DFT results

formula & case & theory & remark & shift of the onset of the O K-edge absorption (relative to the same atom without the defect) [eV] & shift of the centroid of the O K-edge absorption (relative to the same atom without the defect) [eV] \\
\hline
amorphous ternary oxide containing gallium and zinc in a mole ratio of 2 to 1 & O atom (neighbours Ga at 1.84 Å (which has 4 O), Ga at 1.88 Å (3 O), Zn at 1.94 Å (4 O); 2.94 Å from the defect) at an O vacancy (charge 0; the missing O was bonded to 3 Ga; nearest metals Ga at 1.4 Å, Ga at 1.9 Å, Ga at 2.7 Å, Zn at 3.2 Å and Ga at 3.5 Å) & r²SCAN with half a core hole & such values missed their lab check; a learned potential made the glass & -0.38 & -0.07 \\
amorphous ternary oxide containing indium and gallium in a mole ratio of 3 to 1 & O atom (neighbours In at 2.12 Å (which has 5 O), In at 2.21 Å (5 O), In at 2.21 Å (6 O), In at 2.23 Å (6 O); 2.67 Å from the defect) at an O vacancy (charge 0; the missing O was bonded to 4 In; nearest metals In at 1.8 Å, In at 2.0 Å, In at 2.4 Å, In at 2.6 Å and In at 3.3 Å) & r²SCAN with a full core hole & such values missed their lab check; a learned potential made the glass; it may ionize in a larger cell & -0.34 & 0.01 \\
amorphous ternary oxide containing indium and zinc in a mole ratio of 1 to 1 & O atom (neighbours Zn at 1.93 Å (which has 4 O), Zn at 1.95 Å (4 O), Zn at 2.17 Å (4 O), In at 2.20 Å (5 O); 2.61 Å from the defect) at an O vacancy (charge +2; the missing O was bonded to 1 In and 3 Zn; nearest metals In at 1.9 Å, Zn at 2.2 Å, Zn at 2.6 Å, Zn at 3.0 Å and Zn at 3.3 Å) & LAK with a full core hole on r²SCAN geometries & such values missed their lab check; a learned potential made the glass; includes a lasting rearrangement of the glass & 0.35 & 0.07 \\
amorphous In-Ga-Zn oxide (In:Ga:Zn = 5:1:6) & O atom (neighbours Ga at 1.85 Å (which has 4 O), Zn at 2.10 Å (4 O), Zn at 2.11 Å (4 O), In at 2.48 Å (6 O); 1.64 Å from the defect) at an O vacancy (charge +2; the missing O was bonded to 1 In, 1 Ga and 2 Zn; nearest metals Zn at 1.9 Å, Zn at 2.2 Å, Ga at 2.4 Å, In at 2.6 Å and Zn at 3.1 Å) & r²SCAN with a full core hole & such values missed their lab check; a learned potential made the glass & -0.42 & -0.41 \\
a-InGaZnO$_4$ obtained at a quenching rate of 270 K ps⁻¹ & O atom (neighbours Ga at 1.89 Å (which has 4 O), Ga at 1.91 Å (4 O), Ga at 1.98 Å (4 O); 1.68 Å from the defect) at an O vacancy (charge +2; the missing O was bonded to 1 In and 2 Ga; nearest metals Ga at 1.6 Å, Ga at 2.1 Å, In at 2.3 Å, In at 3.3 Å and Zn at 3.6 Å) & r²SCAN with a full core hole & such values missed their lab check; a learned potential made the glass; includes a lasting rearrangement of the glass & 0.10 & -0.43 \\
amorphous ternary oxide containing gallium and zinc in a mole ratio of 1 to 5 & O atom (neighbours Zn at 1.88 Å (which has 3 O), Ga at 1.94 Å (4 O), Zn at 2.13 Å (5 O), Zn at 2.15 Å (4 O); 2.12 Å from the defect) at an O vacancy (charge +2; the missing O was bonded to 4 Zn; nearest metals Zn at 1.9 Å, Zn at 2.0 Å, Zn at 2.3 Å, Zn at 2.4 Å and Ga at 2.9 Å) & r²SCAN with half a core hole & such values missed their lab check; a learned potential made the glass & -0.33 & -0.33 \\